DFT results

Al$_2$AsSb (Pmm2), in the Ga$_2$AsSb lattice
functional: HSE
theoretical minimum vertical band gap: 1.239 eV

cubic perovskite BaSiO$_3$ (Pm$\bar{3}$m)
functional: rigid-ion Morse (force field)
remark: without LO-TO splitting
highest-frequency Γ mode without LO–TO splitting: 740 cm-1

Pb$_2$Hg$_2$S$_3$Se (R$\bar{3}$m)
functional: HSE
remark: doubtful
theoretical minimum vertical band gap: 1.049 eV

eta-AuSn$_4$ (Ccce), +0.8% isotropic strain within the (010) plane
functional: HSE
theoretical energy gap: 0.00 eV